First-principles data

Within vdW-DF2, a Se dopant on a S site (site 1 of 6) in NbWMoS6 (space group P3m1, No. 156) (substituted fraction x = 1/24) (remark: doubtful: it includes the strain energy of another functional's geometry) is found to have a substitution energy of 0.93 eV.
Within r2SCAN+D3(BJ), a Zr dopant on a Sc site in ScInN2 (space group Pmc21, No. 26) (substituted fraction x = 1/8) (remark: doubtful) is found to have a substitution energy of 0.89 eV.
Within r2SCAN, a Na dopant on a Ca site in CaAgTaS4 (space group Cmcm, No. 63) (substituted fraction x = 1/4) is found to have a substitution energy of 3.28 eV.
A Zn dopant on a Ga site in AgGaO2 (space group Pna21, No. 33) (substituted fraction x = 1/8) was studied in PBEsol (remark: doubtful), where its substitution energy equals 2.35 eV.
A Co dopant on a Pt site in PtPdCuSn (space group I-4m2, No. 119) (substituted fraction x = 1/8) was studied in SevenNet-0 (machine-learned potential), where its substitution energy equals 1.05 eV.
Sn substituting for Ge in Y4Ge2N (space group I4/mmm) (1 in 10) was studied in LDA (remark: doubtful: it includes the strain energy of another functional's geometry), where its substitution energy equals 0.07 eV.
A Bi dopant on an As site (next to 1 Al, 1 Ga and 2 In) in InGaAlAs3 (space group C2, No. 5) (substituted fraction x = 1/18) was studied in N12 (remark: doubtful: it includes the strain energy of another functional's geometry), where its substitution energy equals 1.29 eV.
Within HSE06, a P dopant on a Se site in ZnSe (space group P42/mnm, No. 136) (substituted fraction x = 1/16) (remark: doubtful: it includes the strain energy of another functional's geometry) is found to have a substitution energy of 2.71 eV.
A Zn dopant on a Ga site (14-fold site) in Ir3PtGa4 (space group P4/mmm, No. 123) (substituted fraction x = 1/16) was studied in SevenNet-l3i5 (machine-learned potential), where its substitution energy equals 0.11 eV.
Within HSE06, an Au dopant on an In site (4-fold site) in Ba2Mg4In3Ga (space group C222, No. 21) (substituted fraction x = 1/9) is found to have a substitution energy of -0.72 eV.
A Bi dopant on a Zr site in cubic ZrV2O7 (space group Pa-3, No. 205) (substituted fraction x = 1/4) was studied in PBEsol, where its substitution energy equals 8.17 eV.
A Pb dopant on an Al site (site 2 of 3) in GaAl3As4 (space group P3m1, No. 156) (substituted fraction x = 1/12) was studied in PBEsol, where its substitution energy equals 1.94 eV.
Within BEEF-vdW, a Ga dopant on a Si site in Zn2SiO4-V (space group Imma, No. 74) (substituted fraction x = 1/4) (remark: doubtful: it includes the strain energy of another functional's geometry) is found to have a substitution energy of 4.10 eV.
Pt at a substitutional site in diamond cubic Sn (substituted fraction x = 1/32) was studied in r2SCAN+rVV10 (remark: doubtful), where its substitution energy equals 0.60 eV.
Within rev-vdW-DF2, As substituting for S (site 2 of 2) in Mo4S2SeTe5 (space group P3m1) (1 in 6) is found to have a substitution energy of 1.32 eV.
A Bi dopant on a Te site (site 2 of 2) in WMo2Se2Te4 (space group P-6m2, No. 187) (substituted fraction x = 1/16) was studied in LDA (remark: doubtful: it includes the strain energy of another functional's geometry), where its substitution energy equals 1.34 eV.
Lu substituting for Sc in Sc3RuAl3Sn2 (space group P-62m) (1 in 9) was studied in HSE06, where its substitution energy equals 0.01 eV.
A F dopant on an O site in double perovskite Ba2MgUO6 (substituted fraction x = 1/18) was studied in r2SCAN (remark: doubtful: it includes the strain energy of another functional's geometry), where its substitution energy equals -1.00 eV.
Within r2SCAN, Cr substituting for Fe (9-fold site) in Fe3Al4 (space group I4/mmm) (1 in 15) (remark: doubtful: it includes the strain energy of another functional's geometry) is found to have a substitution energy of -0.41 eV.
Within PBEsol, Li substituting for Pt in L12 Pt3Ag (space group Pm-3m) (1 in 24) (remark: doubtful) is found to have a substitution energy of -0.84 eV.
Within MACE-MPA-0 (machine-learned potential), a Co dopant on a Si site (next to 2 Si and 6 Zr) in ZrSi2 (space group C2/c, No. 15) (substituted fraction x = 1/20) is found to have a substitution energy of 0.80 eV.
Within SOGGA, an Au dopant on a Ni site in BaNiO2 (space group Cmcm, No. 63) (substituted fraction x = 1/8) (remark: doubtful: it includes the strain energy of another functional's geometry) is found to have a substitution energy of 2.56 eV.
A S dopant on an As site in Fr3Cu3As2 (space group R-3m, No. 166) (substituted fraction x = 1/8) was studied in PET-MAD-S 1.6 (machine-learned potential), where its substitution energy equals -0.94 eV.
Within MACE-MPA-0+D3(BJ) (machine-learned potential), a C dopant on a S site (3-fold site) in chalcostibite CuSbS2 (substituted fraction x = 1/16) is found to have a substitution energy of 3.62 eV.